BSi₂As (space group I-42d), +1.5% biaxial strain parallel to (001) by SOGGA (remark: without LO-TO splitting) -> highest Γ-point phonon frequency 734 1/cm
KTlS (space group P3m1) by PBEsol+D3(BJ) (remark: without LO-TO splitting) -> highest Γ-point phonon frequency 230 1/cm
GaAl₄N₂As₃ (space group R3m), +1.5% biaxial strain parallel to (0001), zero out-of-plane strain by PET-MAD-S 1.6 (machine-learned potential) (remark: without LO-TO splitting) -> highest Γ-point phonon frequency 723 1/cm
MgSc₂ZrO₆ (space group R3) by rigid-ion Morse (force field) (remark: without LO-TO splitting) -> highest Γ-point phonon frequency 788 1/cm